Calculated properties

| compound | system | functional | remark | result |
|---|---|---|---|---|
| indium gallium oxide (amorphous, 2 In per 1 Ga) | O atom (bonded to 3 In and 1 Ga at 2.12 to 2.34 Å), non-defective cell, melt-quench realization 3 | r²SCAN with semicore states | such values missed their lab check; a learned potential made the glass | ¹⁷O QCC (C_Q) -1.27 MHz |
| indium zinc oxide (amorphous, 2 In per 1 Zn) | O atom (bonded to 4 In; 3.00 Å from the defect) at interstitial H (charge -1; as a hydroxyl; nearest metals In at 2.6 Å, In at 2.8 Å, In at 2.8 Å, In at 2.8 Å and In at 3.2 Å) | LAK on r²SCAN geometries | such values missed their lab check; a learned potential made the glass; it may ionize in a larger cell; metals trap two of the electrons, and in HSE06 such forms are almost never as stable as charge +1; includes a lasting rearrangement of the glass | ¹⁷O QCC (C_Q) 1.78 MHz |
| amorphous InGaZnO_x (In/Ga/Zn molar ratio 1/3/6) | O atom (bonded to 2 In and 2 Zn; 2.53 Å from the defect) at an O vacancy (charge +2; the missing O was bonded to 1 In, 1 Ga and 2 Zn; nearest metals Ga at 2.2 Å, Zn at 2.2 Å, Zn at 2.3 Å, In at 2.5 Å and Zn at 2.9 Å) | LAK on r²SCAN geometries | such values missed their lab check; a learned potential made the glass | ¹⁷O QCC (C_Q) 5.07 MHz |
| gallium zinc oxide (amorphous, 2 Ga per 1 Zn) | O atom (bonded to 2 Ga and 1 Zn; 3.92 Å from the defect) at interstitial H (charge -1; as a hydroxyl; nearest metals Ga at 2.5 Å, Zn at 2.5 Å, Zn at 2.5 Å, Ga at 3.0 Å and Ga at 3.0 Å) | r²SCAN | such values missed their lab check; a learned potential made the glass; metals trap two of the electrons; includes a lasting rearrangement of the glass | ¹⁷O QCC (C_Q) 5.31 MHz; EFG asymmetry parameter η 0.49 |
| Ga2O3 (amorphous) | O atom (bonded to 3 Ga; 3.29 Å from the defect) at an O vacancy (charge +2; the missing O was bonded to 3 Ga; nearest metals Ga at 1.6 Å, Ga at 2.1 Å, Ga at 2.2 Å, Ga at 3.1 Å and Ga at 3.3 Å) | r²SCAN | such values missed their lab check; a learned potential made the glass; includes a lasting rearrangement of the glass | ¹⁷O QCC (C_Q) 3.62 MHz; EFG asymmetry parameter η 0.75 |
| amorphous In-Ga oxide (In:Ga = 1:1) | O atom (neighbours Ga at 1.82 Å (which has 4 O), Ga at 2.05 Å (5 O), In at 2.19 Å (5 O); 2.48 Å from the defect) at an O vacancy with one H 3.3 Å away (charge -1; as H on metal; the missing O was bonded to 1 In and 2 Ga; the metals nearest to the vacant site are In at 1.5 Å, Ga at 1.7 Å, Ga at 2.7 Å, Ga at 3.5 Å and In at 3.7 Å) | LAK on r²SCAN geometries | such values missed their lab check; a learned potential made the glass; metals trap two of the electrons, and in HSE06 such forms are almost never as stable as charge +1 | ¹⁷O QCC (C_Q) 5.40 MHz; EFG asymmetry parameter η 0.10 |
| amorphous InGaZnO_x (In/Ga/Zn molar ratio 1/4/1) | O atom (bonded to 2 Ga and 1 Zn; 2.62 Å from the defect) at an O vacancy holding two H (charge 0; as two H on metals; the missing O was bonded to 2 Ga and 1 Zn; nearest metals Ga at 1.8 Å, Ga at 2.4 Å, Zn at 2.6 Å, Ga at 3.0 Å and Ga at 3.6 Å) | HSE06 on r²SCAN geometries | such values missed their lab check; a learned potential made the glass; includes a lasting rearrangement of the glass | ¹⁷O QCC (C_Q) 5.73 MHz |
| amorphous Ga-Zn oxide (Ga:Zn = 5:1) | O atom (bonded to 3 Ga at 1.83 to 1.92 Å) (the 3rd highest in coupling of 3 such), defect-free, quenched sample 6 | LAK on r²SCAN geometries | such values missed their lab check; a learned potential made the glass | ¹⁷O QCC (C_Q) 4.09 MHz |
| amorphous InGaZnO_x (In/Ga/Zn molar ratio 1/2/1) | O atom (bonded to 2 Ga and 1 Zn; 3.20 Å from the defect) at an O vacancy holding one H (charge +1; as H on metal; the missing O was bonded to 1 In, 1 Ga and 1 Zn; nearest metals Zn at 2.0 Å, Ga at 2.0 Å, In at 2.9 Å, Ga at 3.1 Å and Ga at 3.2 Å) | LAK on r²SCAN geometries | such values missed their lab check; a learned potential made the glass | ¹⁷O QCC (C_Q) 4.68 MHz |
| amorphous InGaZnO_x (In/Ga/Zn molar ratio 1/3/2) | O atom (bonded to 3 Ga; 3.48 Å from the defect) at an O vacancy holding two H (charge 0; as two H on metals; the missing O was bonded to 1 Ga and 3 Zn; nearest metals Zn at 1.7 Å, Zn at 2.0 Å, Ga at 2.3 Å, Zn at 2.9 Å and Ga at 3.2 Å) | r²SCAN | such values missed their lab check; a learned potential made the glass | ¹⁷O QCC (C_Q) 5.70 MHz; EFG asymmetry parameter η 0.14 |
| amorphous Ga-Zn oxide (Ga:Zn = 1:1) | O atom (bonded to 2 Ga and 1 Zn at 1.81 to 2.08 Å), defect-free, quenched sample 5 | r²SCAN with semicore states | such values missed their lab check; a learned potential made the glass | ¹⁷O QCC (C_Q) 5.46 MHz |
| indium zinc oxide (amorphous, 1 In per 1 Zn) | O atom (bonded to 2 In and 2 Zn; 3.74 Å from the defect) at interstitial H (charge +1; as a hydroxyl; nearest metals Zn at 2.5 Å, Zn at 2.5 Å, Zn at 2.5 Å, In at 2.7 Å and In at 2.8 Å) | HSE06 on r²SCAN geometries | such values missed their lab check; a learned potential made the glass; includes a lasting rearrangement of the glass; the sign means little, as η is near 1 | ¹⁷O QCC (C_Q) 3.22 MHz |